Calculated properties

* trigonal Bi2Cs2Ni2O7 (P-3m1): r2SCAN net magnetic moment 0.00 μB per atom